Simulation summary

* tetragonal (P42/nmc) Hf0.5Zr0.5O2 with Gd on 12.5% of the cation sites and compensating vacancies on 3.12% of the O sites, stress-free, one quasi-random Hf14Zr14Gd4O62 cell: PBEsol (remark: not checked against measurements; the tetragonal cell is distorted, and is tetragonal only on average; nearer to cubic than to tetragonal) shortest axis of the pseudocubic unit cell 5.115 angstrom, bpc (apc ≤ bpc ≤ cpc) 5.126 angstrom, largest of the three pseudocubic cell lengths 5.130 angstrom
* t-phase Hf0.5Zr0.5O2 (P42/nmc) with 6.25% Eu (cation-site basis) and 1.56% compensating O vacancies (O-site basis), stress-free, one quasi-random Hf15Zr15Eu2O63 cell: LDA (remark: not checked against measurements) shortest axis of the pseudocubic unit cell 5.045 angstrom, bpc (apc ≤ bpc ≤ cpc) 5.058 angstrom, largest of the three pseudocubic cell lengths 5.097 angstrom
* t-phase ZrO2 (P42/nmc) with 12.5% Er (cation-site basis) and 3.12% compensating O vacancies (O-site basis), stress-free, one quasi-random Zr28Er4O62 cell: r²SCAN+rVV10 (remark: not checked against measurements) shortest axis of the pseudocubic unit cell 5.121 angstrom, bpc (apc ≤ bpc ≤ cpc) 5.122 angstrom, largest of the three pseudocubic cell lengths 5.153 angstrom
* monoclinic HfO2 (P21/c) alloyed with Ti at 6.25% of the metal sites, clamped to the polar phase's (001) plane at -3% biaxial strain, in its own lowest orientation, one quasi-random Hf30Ti2O64 cell: r²SCAN (remark: not checked against measurements) shortest axis of the pseudocubic unit cell 4.861 angstrom, bpc (apc ≤ bpc ≤ cpc) 5.085 angstrom, largest of the three pseudocubic cell lengths 5.395 angstrom